Q: What does transition-state theory on ωB97M-V//PBE0-D3(BJ) with Lindemann falloff give for the gas-phase reaction Al(CH2CHCH2)I2 → Al(CH2CHCH)I + HI (remark: this method missed its lab check on main-group rates; the saddle lies below the separated products)?
A: The log10 of the rate coefficient in s⁻¹ at 300 °C with N2 as bath gas at 100 Pa is -6.8.

Q: What does r²SCAN+rVV10//rev-vdW-DF2 give for IrF4 adsorbed on the Al/Ir-terminated IrAl(110) surface (remark: the same calculation in rev-vdW-DF2 missed its lab check on binding energies)?
A: The ΔG of adsorption at 200 °C and a pressure of 10 Pa, harmonic adsorbate model is -3.67 eV, the ΔG of adsorption at 300 °C and a pressure of 10 Pa, harmonic adsorbate model is -3.38 eV and the ΔG of adsorption at 400 °C and a pressure of 10 Pa, harmonic adsorbate model is -3.09 eV.